First-principles data

1. Sr5P8 (C2/m, #12), vacancy on the phosphorus sublattice (V(P)), Wyckoff site 4i, x = 0.45, y = 0, z = 0.34: DD-RSH-CAM (remark: further charges may be stable) charge-state transition level (+1/+2) referenced to the VBM 0.05 eV, charge-state transition level (+1/+2) under the CBM 1.94 eV, charge-state transition level (-1/+1) referenced to the VBM 1.88 eV, charge-state transition level (-1/+1) under the CBM 0.10 eV
2. RbBaPS4(100) slab (Pnma, #62), terminated by RbS2 over Ba, from the bulk band edges: r²SCAN+rVV10 ionization energy 4.86 eV
3. Sr6Si2O(001) slab (P21/c, #14), terminated by half a layer of O over 2 Sr: r2SCAN meta-GGA scalar surface stress ½ Tr f (positive if tensile) -0.3 N/m
4. diamond cubic Si (Fd-3m), Pt on Si's site next to Sb on Si's site: r2SCAN meta-GGA binding energy (positive means attraction) for (Pt(Si)–Sb(Si))^+1 formed from Pt(Si)^0 + Sb(Si)^+1 0.17 eV, binding energy (positive means attraction) for (Pt(Si)–Sb(Si))^0 formed from Pt(Si)^-1 + Sb(Si)^+1 0.39 eV
5. hawleyite (CdS), lithium-on-cadmium substitution (Li(Cd)): DD-RSH-CAM charge-state transition level (-1/+1) referenced to the VBM 0.84 eV, charge-state transition level (-1/+1) under the CBM 1.85 eV
6. Ba2FeWO6 (Immm, #71): r²SCAN+U calculated smallest direct band-gap energy Eg,dir 1.59 eV, calculated SOC-corrected band gap 1.57 eV
7. SrAs2O6 (P-31m, #162), vacancy on the oxygen sublattice (V(O)): r²SCAN with HSE06 band edges 300 K emission peak width (FWHM) for capture of a VBM hole by the +1 charge state 0.84 eV
8. ZnSiAsP (I212121, #24), niobium-on-silicon substitution (Nb(Si)): HSE06 hybrid DFT charge-state transition level (0/+1) referenced to the VBM 0.50 eV, charge-state transition level (0/+1) under the CBM 1.32 eV, charge-state transition level (-1/0) referenced to the VBM 1.35 eV, charge-state transition level (-1/0) under the CBM 0.46 eV
9. La3VO6(100) slab (Cmc21, #36), terminated by half a layer of O over La, half a layer of O and LaVO2: r²SCAN+U bulk CBM minus lowest unoccupied surface-state energy 0.23 eV, scalar surface stress ½ Tr f (positive if tensile) 0.3 N/m
10. LuNbO4 (P2/c), Lu on Nb's site: r²SCAN with HSE06 band edges no. of unpaired electrons for defect charge 0 2, no. of unpaired electrons for defect charge -1 1, no. of unpaired electrons for defect charge -2 0.00
11. apatite-type Sr5V3O12F: r2SCAN meta-GGA distance to the convex hull 0.0 meV per atom, cohesive energy of the solid 5.99 eV per atom, crystal density 4.13 g/cm^3
12. Pt3V2S8(110) slab (Pbam, #55), terminated by Pt over S, S and V: r2SCAN meta-GGA outward displacement of the outermost Pt atoms relative to the slab centre -0.11 Å
13. M'-type LuTaO4, titanium-on-tantalum substitution (Ti(Ta)): r²SCAN with HSE06 band edges no. of unpaired electrons for defect charge +1 0.00, no. of unpaired electrons for defect charge 0 1, no. of unpaired electrons for defect charge -1 0.00, no. of unpaired electrons for defect charge -2 1
14. ZrRh2Pt(111) slab (P4/mmm, #123), terminated by ZrRh2Pt over ZrRh2Pt: r2SCAN meta-GGA scalar surface stress ½ Tr f (positive if tensile) 2.0 N/m
15. Sr6FeIr2O12 (C2/m, #12): r2SCAN meta-GGA saturation magnetization 0.32 T, spin polarisation at the Fermi level -100 %
16. BiHgN (P-1), (001) surface, ending in N over Hg: r²SCAN+rVV10 E_vac − EF 4.55 eV